Simulation summary

- tetragonal IrFe3Ti2Hf2 in P4mm, 2 + 2 superlattice: PBEsol Hill-averaged Young's modulus 185.7 GPa, highest zone-center phonon frequency of the computed cell 338.4 1/cm, Voigt-Reuss-Hill Poisson ratio ν_VRH 0.344, longitudinal sound velocity v_l (polycrystalline) 4.952 km/s, aggregate shear-wave velocity V_S 2.414 km/s, Debye temperature from elastic constants 333.3 K
- rock-salt zinc(II) oxide: PBEsol0 (remark: doubtful: the result may have an error that comes from the set-up or the analysis) Hill-averaged Young's modulus 213.0 GPa, elastic stiffness coefficient c11 255.1 GPa, elastic stiffness coefficient c12 129.9 GPa; vs experiment: ZnO (P63mc): Young's modulus = 123 GPa